First-principles data

1. Bi2Se3, two-dimensional structure: revPBE+D3(BJ) average two-dimensional elastic modulus E2D 65.56 N/m
2. La2ScAlO6 in #123, at 3 GPa: DFT (PBE) volume 12.2 Å³/atom